PBEsol gives the (001) surface of PtGeTe (P213) (9.4 Å film) a workfunction of 4.7 eV.

HSE12 predicts that a slab cut parallel to the (001) plane of Pd4Au5 (thickness ≈ 12 Å, indexed as {100} in the underlying cubic cell, Ag substituted for the outermost Au) has a workfunction of 4.8 eV.

r2SCAN predicts that the (110) surface of MgNi2Al (Fm-3m) (6.2 Å film) has a workfunction of 4.4 eV.

HSE06 predicts that a (10-10) slab of hexagonal SrPtZn (P-62m) (film thickness 12.5 Å) has a workfunction of 2.3 eV.

HSE06 predicts that a (1 0 0) slab of orthorhombic TaIr (Pmma) (film thickness 20.6 Å) has a workfunction of 4.5 eV.

HSEsol gives the (110) surface of V4Mo5 (I4/mmm) (19.4 Å film) a workfunction of 4.8 eV.

PBEsol predicts that a (11-20) slab of hexagonal TiAgIn (P6_3/mmc) (film thickness 4.6 Å) has a workfunction of 4.4 eV.

r2SCAN+SOC predicts that a (1 0 0) slab of tetragonal Ta4AlSi (I422) (film thickness 9.3 Å) has a workfunction of 3.8 eV.

optB88-vdW predicts that a (0 0 1) slab of monoclinic SrAgCrTe3 (P2_1/m) (film thickness 9.4 Å) has a workfunction of 5.1 eV.

HISS predicts that N_C in a sheet of Nb2CSe2 (1 out of 9) (remark: doubtful: the cells may differ in a second way, such as a distortion that only some of them made, so their differences needn't come from the stated change) has a workfunction of 5.2 eV.

HSE06 predicts that a (10-10) slab of C14 Mg2Lu (P6_3/mmc) (film thickness 15.4 Å) has a workfunction of 3.4 eV.

r2SCAN predicts that the (010) surface of YZr5N6 (C2/m) (9.7 Å film) has a workfunction of 2.6 eV.

HSE06 gives a (1 0 0) slab of monoclinic In2AsSb (C2/m) (film thickness 13.5 Å) a workfunction of 4.1 eV.

HSE12s predicts that a (1 1 0) slab of tetragonal HfZr2Ag (P4/mmm) (film thickness 8.9 Å) has a workfunction of 3.9 eV.

HSE06 gives a (1 0 0) slab of orthorhombic Au3AgSn2 (Cmcm) (film thickness 12.0 Å) a workfunction of 4.2 eV.

r2SCAN+D3(BJ) gives the (110) surface of Rh8Al (I4/mmm) (11.3 Å film) a workfunction of 4.9 eV.

vdW-DF gives a (1 0 0) slab of tetragonal SrScPd2Al (I-4m2) (film thickness 4.3 Å) a workfunction of 2.3 eV.

r2SCAN gives a (1 1 0) slab of tetragonal NiAu4 (I4/m) (film thickness 8.9 Å) a workfunction of 5.1 eV.

HSE06 gives a (1 0 0) slab of orthorhombic Nb2Pd (Fmmm) (film thickness 9.0 Å) a workfunction of 3.8 eV.

r2SCAN+SOC predicts that a (0001) slab of rhombohedral Pd3AuBi2Sb6 (R-3) (film thickness 3.7 Å) has a workfunction of 4.2 eV.

HSE06 gives the (010) surface of Bi3SbTe6 (P21/m) (6.5 Å film) (remark: doubtful: the run may have ended in a false, metastable or unconverged electronic or spin state) a workfunction of 4.2 eV.

PBEsol predicts that a (1 1 0) slab of cubic PtPdCu2 (Fm-3m) (film thickness 4.2 Å) has a workfunction of 5.3 eV.

HISS gives a (1 1 0) slab of tetragonal Y5ScCu4 (P4/mmm) (film thickness 9.7 Å) a workfunction of 3.1 eV.

r2SCAN predicts that a sheet of OsTlOCl4 (C2/m) (2 layers) (remark: doubtful) has a workfunction of 6.7 eV.

HSEsol gives a 2D form of monoclinic HfTaS3Se (Pm) (1-layer-thick film) (remark: doubtful) a workfunction of 5.2 eV.

PBEsol predicts that the (110) surface of TaMo3 (Fm-3m) (8.9 Å film) has a workfunction of 4.7 eV.

HSEsol predicts that a (1 1 1) slab of cubic Ir2Si (Fm-3m) (film thickness 12.9 Å) has a workfunction of 5.5 eV.

optB88-vdW predicts that the (010) surface of Mo2C (Pnnm) (7.8 Å film) has a workfunction of 3.3 eV. In experiments on Mo2C (phase not stated), the work function is 4.74 eV.

r2SCAN+SOC gives a (1 0 0) slab of tetragonal Cs2NbCl4I2 (I4/mmm) (film thickness 3.9 Å) a workfunction of 4.2 eV.

PBEsol predicts that a (10-11) slab of rhombohedral Nb6Ru7 (R-3m) (film thickness 8.7 Å) has a workfunction of 4.2 eV.

r2SCAN gives a (0 0 1) slab of tetragonal CeSbTe (P4/nmm) (film thickness 9.0 Å) a workfunction of 5.0 eV.

HSEsol predicts that the (10-10) surface of ScOsGe (P-62m) (6.0 Å film) has a workfunction of 4.1 eV.